According to r²SCAN, TiNF (space group P4/nmm) has a volume per atom of 11.7 Å³ per atom.
According to r²SCAN, Cu2HgO (space group I41/amd) has a volume per atom of 17.5 Å³ per atom.
At the r²SCAN level, Al10PtBa3O20 (space group C2/m) shows a volume per atom of 12.5 Å³ per atom.
At the r²SCAN level, Cr2W3V2 (space group R-3m) shows a volume per atom of 14.0 Å³ per atom.
At the r²SCAN level, AgRu4Y5 (space group P4/mmm) shows a volume per atom of 20.4 Å³ per atom.
According to r²SCAN+rVV10, K7NbP4 (space group Pmn21) has a volume per atom of 29.7 Å³ per atom.
According to r²SCAN, Sn2Mg6Si (space group Immm) has a volume per atom of 24.2 Å³ per atom.
At the r²SCAN+rVV10 level, C8H10F3N3O3 (space group P-1) shows a volume per atom of 9.4 Å³ per atom.
According to r²SCAN, SnPd6SbTe (space group I4mm) has a volume per atom of 18.8 Å³ per atom.
According to r²SCAN+rVV10, HgBiRbI6 (space group P312) has a volume per atom of 45.6 Å³ per atom.
At the r²SCAN+U level, V4CaSr3O12 (space group P2/m) shows a volume per atom of 11.3 Å³ per atom.
According to r²SCAN+rVV10, Na3Tl2TaSe6 (space group C2/m) has a volume per atom of 24.6 Å³ per atom.